{"formula": "cobalt distannide (CoSn2)", "sg": "Fm-3m, #225", "xc": "PET-OMAD-S (machine-learned potential)", "shear modulus (Hill average) [GPa]": 47.51, "Young's modulus (Hill average) [GPa]": 123.3, "elastic constant C11 [GPa]": 183.8, "elastic constant C12 [GPa]": 60.81, "elastic constant C44 [GPa]": 39.96, "highest zone-centre vibration of the computed cell [cm⁻¹]": 205.4}
{"formula": "SrMgIn2", "sg": "Fm-3m, #225", "xc": "LDA", "shear modulus (Hill average) [GPa]": 14.98, "Young's modulus (Hill average) [GPa]": 40.10, "elastic constant C11 [GPa]": 59.98, "elastic constant C12 [GPa]": 32.02, "elastic constant C44 [GPa]": 15.69, "Poisson's ratio (Hill average)": 0.338}
{"formula": "MgYNO", "sg": "P4/mmm", "xc": "GGA-PBEsol", "shear modulus (Hill average) [GPa]": 115.5, "Young's modulus (Hill average) [GPa]": 278.4, "elastic constant C11 [GPa]": 292.4, "elastic constant C12 [GPa]": 66.58, "elastic constant C13 [GPa]": 88.59}
{"formula": "Na2SiS3", "sg": "Cmc21, #36", "xc": "MACE-MPA-0 (machine-learned potential)", "shear modulus (Hill average) [GPa]": 12.52, "Young's modulus (Hill average) [GPa]": 32.97, "Poisson's ratio (Hill average)": 0.317, "longitudinal speed of sound in a polycrystal [km/s]": 4.929, "transverse speed of sound in a polycrystal [km/s]": 2.553, "elastic Debye temperature [K]": 292.8}
{"formula": "Ag2GeTe2S", "sg": "Cmc21, #36", "xc": "MACE-MPA-0 (machine-learned potential)", "shear modulus (Hill average) [GPa]": 9.55, "Young's modulus (Hill average) [GPa]": 26.38, "highest zone-centre vibration of the computed cell [cm⁻¹]": 266.1, "energy of mixing from Ag2GeS3 and Ag2GeTe3 in the Cmc21 structure [meV/atom]": 20.8, "Poisson's ratio (Hill average)": 0.381, "longitudinal speed of sound in a polycrystal [km/s]": 3.009}
{"formula": "LaCu2BiO2Se2", "sg": "P4mm, #99", "xc": "GGA-PBEsol", "shear modulus (Hill average) [GPa]": 33.27, "Young's modulus (Hill average) [GPa]": 88.35, "elastic constant C11 [GPa]": 164.0, "elastic constant C12 [GPa]": 57.18, "elastic constant C13 [GPa]": 61.73}
{"formula": "HfNbV4", "sg": "F-43m", "xc": "MACE-MPA-0 (machine-learned potential)", "shear modulus (Hill average) [GPa]": 53.84, "Young's modulus (Hill average) [GPa]": 145.3, "elastic constant C11 [GPa]": 225.8, "elastic constant C12 [GPa]": 128.3, "elastic constant C44 [GPa]": 57.55, "Poisson's ratio (Hill average)": 0.349}
{"formula": "HfZrGeN", "sg": "P-6m2, #187", "xc": "MACE-MPA-0 (machine-learned potential)", "shear modulus (Hill average) [GPa]": 68.88, "Young's modulus (Hill average) [GPa]": 181.7, "elastic constant C11 [GPa]": 240.1, "elastic constant C12 [GPa]": 124.5, "elastic constant C13 [GPa]": 135.4, "elastic constant C33 [GPa]": 232.5}
{"formula": "CdZn4Se4Te", "sg": "Cm, #8", "xc": "PET-OMAD-S (machine-learned potential)", "shear modulus (Hill average) [GPa]": 23.57, "Young's modulus (Hill average) [GPa]": 62.07, "Poisson's ratio (Hill average)": 0.317, "longitudinal speed of sound in a polycrystal [km/s]": 3.983, "transverse speed of sound in a polycrystal [km/s]": 2.063, "elastic Debye temperature [K]": 236.7}
{"formula": "Mg2Pt6C", "sg": "Fm-3m", "xc": "PET-MAD-S 1.6 (machine-learned potential)", "shear modulus (Hill average) [GPa]": 53.40, "Young's modulus (Hill average) [GPa]": 144.5, "elastic constant C11 [GPa]": 241.5, "elastic constant C12 [GPa]": 125.3, "elastic constant C44 [GPa]": 50.48, "Poisson's ratio (Hill average)": 0.353}
{"formula": "Ga2AsBi", "sg": "I-42d, #122", "xc": "GGA-PBEsol", "shear modulus (Hill average) [GPa]": 30.17, "Young's modulus (Hill average) [GPa]": 76.12, "elastic constant C11 [GPa]": 81.53, "elastic constant C12 [GPa]": 38.40, "elastic constant C13 [GPa]": 39.61, "elastic constant C33 [GPa]": 80.05}
{"formula": "MoWTe4", "sg": "P-6m2, #187", "case": "1/1 superlattice", "xc": "rVV10", "shear modulus (Hill average) [GPa]": 27.70, "Young's modulus (Hill average) [GPa]": 67.67, "highest zone-centre vibration of the computed cell [cm⁻¹]": 271.4, "Poisson's ratio (Hill average)": 0.222}